{"compound": "LaMg4Ga2", "space_group": "Cmmm, #65", "method": "r²SCAN", "average QTAIM atomic volume of La [Å³]": 25.5, "average QTAIM atomic volume of Mg [Å³]": 13.8, "average QTAIM atomic volume of Ga [Å³]": 39.1}